Simulation summary

| Crystal | Symmetry | Theory | Formation energy from the elements [eV atom⁻¹] |
|---|---|---|---|
| Pd5CdSe | P4/mmm | r²SCAN | -0.32 |